Computed values

compound & case & functional & r_Ti–Cl (breaking bond) [Å] & breaking-bond Ti-Cl MBO & r_H–O (breaking bond) [Å] & breaking-bond H-O MBO & interatomic distance R(Ti-O) of the incipient bond [Å] & Mayer bond order of the forming Ti-O bond \\
\hline
the transition state of the gas-phase protolysis Ti(N(CH3)2)2Cl2 + CH3OH → Ti(N(CH3)2)2(CH3O)Cl + HCl & singlet path & ωB97X-D3(BJ) & 3.10 & 0.29 & 1.24 & 0.36 & 1.92 & 0.64 \\